Calculated properties

- HfMnPd14 [P4/mmm, No. 123], neutral Pd-site vacancy (site 1 of 5), 32-atom cell: r²SCAN spin polarization around the Fermi energy -9.08 %, net magnetic moment of the simulation cell (spin only) 11.33 μB, maximum local spin moment 4.150 μB
- ZrPbO4 [I41md, No. 109], (110) surface, 7.4 Å film: GGA-PBEsol EA 6.4 eV
- Zr3Mn8Ga [P3m1, No. 156]: r²SCAN DOS within ~0.4 eV of EF 0.910 states/eV per atom, spin polarization around the Fermi energy 9.29 %
- Y2RuIr3Si4 [C222], Sb substituting for Si (site 2 of 3), 1 in 12: LDA DOS within ~0.4 eV of EF 0.467 states/eV per atom
- Y4CuZn2Ga [R-3m, No. 166]: MACE-MPA-0 (machine-learned potential) volume per atom 22 Å³/atom
- Y6Zn3Si2Ge [C2/m, No. 12]: r²SCAN+D3(BJ) formation energy -0.6 eV per atom
- SbH4Br [P4/nmm, No. 129]: PET-OMAD-S+D3(BJ) (machine-learned potential) formation energy 0.0 eV per atom
- Sr4Ru2CoNiSi4 [I-42m]: HSE formation energy -0.5 eV per atom
- TiIrZnGa [F-43m, No. 216]: GGA-PBEsol (remark: doubtful: the cell is unstable against strain in DFT) elastic modulus C11 167.1 GPa, elastic modulus C12 192.6 GPa, elastic modulus C44 98.72 GPa
- CdAl2S3Se [P1, No. 1], Cl atom occupying a Se lattice site, 1 in 5: r²SCAN ΔE_sub 1.3 eV
- CaBe2N2 [I4/mcm, No. 140], (100) surface, 5.5 Å film: GGA-PBEsol EA 3.0 eV
- SrIn2SnO6 [R3, No. 146], Ca atom occupying a Sr lattice site, 1 in 4: HSE (remark: doubtful: it includes the strain energy of another functional's geometry) ΔE_sub -0.4 eV
- HfSnS2Te2 [P-3m1, No. 164], neutral Sn-on-Hf antisite defect, 24-atom cell, from the pure elements: r²SCAN (remark: doubtful: it includes the strain energy of another functional's geometry) formation enthalpy 3.4 eV
- SrY2S3 [P-3m1, No. 164], (11-20) surface, 4.0 Å film: HSE E_vac − EF 2.2 eV
- ordered TiTa0.5Nb1.5Mo5 [Pmmm, No. 47]: r²SCAN DOS within ~0.4 eV of EF 0.780 states/eV per atom, mixing energy relative to TiTa2Mo5 and TiNb2Mo5 in the I4/mmm structure -0.308 meV/atom
- Zr5Ru [P4/mmm, No. 123]: r²SCAN length of lattice vector a 3.266 Å, lattice parameter c 11.95 Å, density 7.261 g cm⁻³, nearest-neighbor distance averaged over all atoms 2.993 Å, minimum atomic pair distance r_min 2.819 Å
- Ti3Ir2Si3 [Cmcm, No. 63], neutral Ti-site vacancy (10-fold site), 48-atom cell, from the pure elements: r²SCAN formation enthalpy 3.2 eV
- ordered PtSe0.5S0.5 [P42, No. 77]: GGA-PBEsol mixing energy relative to PtS and PtSe in the P42/m structure 33.45 meV/atom
- SrBi2O6 [P-31m, No. 162], Ti atom occupying a Bi lattice site, 1 in 6: HSE (remark: doubtful: it includes the strain energy of another functional's geometry) ΔE_sub -4.6 eV
- Au12CuIn3 [P4/mmm, No. 123], neutral In-on-Au antisite defect (site 1 of 5), 32-atom cell, from the pure elements: r²SCAN+SOC (remark: doubtful: it includes the strain energy of another functional's geometry) formation enthalpy -0.3 eV
- CaMgZn2Se4 [Amm2, No. 38]: GGA-PBEsol maximum zone-centre vibrational frequency of the computational cell 280.0 cm⁻¹
- WCu4Al3, (110) film, about 8 Å thick, with Pt for the outermost Al: rev-vdW-DF2 E_vac − EF 5.1 eV
- WGe2 [I4/mmm, No. 139], (101) surface, 9.2 Å film: HSE calculated bandgap 0.0 eV
- Sr4O3 [P-43m, No. 215]: MACE-MPA-0 (machine-learned potential) volume per atom 28 Å³/atom
- ordered SrZn2Ge0.5Si1.5 [P-4m2, No. 115], neutral O interstitial, 30-atom cell: BEEF-vdW DOS within ~0.4 eV of EF 0.198 states/eV per atom
- CrWN2 [R3m, No. 160], (11-20) surface, 8.5 Å film: r²SCAN+rVV10 (remark: not the ground state) calculated bandgap 0.0 eV
- Y2Sc4Sn3O2 [I4/mmm, No. 139], (101) surface, 12.8 Å film: HISS (remark: doubtful: it includes the strain energy of another functional's geometry) surface energy 1.2 J/m²
- SrRuFeGe2 [I-4m2, No. 119]: GGA-PBEsol DOS within ~0.4 eV of EF 0.746 states/eV per atom, spin polarization around the Fermi energy -46.77 %, GH 49.66 GPa, VRH-averaged elastic modulus E 126.0 GPa, elastic modulus C11 164.8 GPa, elastic modulus C12 56.15 GPa
- ZrNb3C4 [R-3m, No. 166], Si atom occupying a C lattice site (next to 3 Nb and 3 Zr), 1 in 16: BEEF-vdW DOS within ~0.4 eV of EF 0.350 states/eV per atom
- MgCu2V2O8 [C2/m]: GGA-PBEsol (remark: not the ground state) DOS within ~0.4 eV of EF 0.200 states/eV per atom, spin polarization around the Fermi energy -51.85 %, maximum local spin moment 0.519 μB
- Cu2CdSiS4 [I-42m, No. 121], Tl atom occupying a Cd lattice site, 1 in 5: HSE calculated maximum bandgap in the neighbourhood of the Fermi energy 1.192 eV, calculated energy gap between occupied and unoccupied states 0.566 eV, net magnetic moment of the simulation cell (spin only) 1 μB, maximum local spin moment 0.206 μB; vs experiment: undoped Cu2CdSiS4 (wurtz-stannite, Pmn21): band gap = 2.45 eV (300 K, indirect)
- TiNi6Zn [P4/mmm], neutral Ti vacancy, 32-atom cell: r²SCAN DOS within ~0.4 eV of EF 0.706 states/eV per atom, spin polarization around the Fermi energy -56.80 %, net magnetic moment of the simulation cell (spin only) 8.346 μB, maximum local spin moment 0.514 μB